crystal	space group	system	functional	result
Ta2NbN3	P-6m2	-	r2SCAN	G-modulus 248.6 GPa; E 604 GPa
BiRhCl6	R-3	-	r2SCAN+rVV10	computed bandgap 1.32 eV
B2 TiZn	-	(210) surface	r2SCAN	work function 4.08 eV
Na3As-type trisodium phosphide	-	-	r2SCAN+rVV10	G-modulus 18 GPa; E 43 GPa
InSe3Si	C2/m, monoclinic	-	DD-RSH-CAM with spin-orbit coupling	computed bandgap 2.10 eV
F7RbVZr	Cmcm, orthorhombic	-	r2SCAN+U	total magnetic moment per atom 0.00 Bohr magnetons per atom
I4Na2Pb	I4/mmm, tetragonal	-	r2SCAN	volume per atom 38.9 Å3/atom
Cs2Pd	P6_3/mmc, hexagonal	-	r2SCAN+rVV10	ρ 5.33 g cm⁻³; energy above the lowest-energy combination of other phases 61 meV/atom; cohesive energy 1.95 eV/atom